Simulation summary

Ba2VN3 (Cmce) | r2SCAN | me*: 0.77 m_0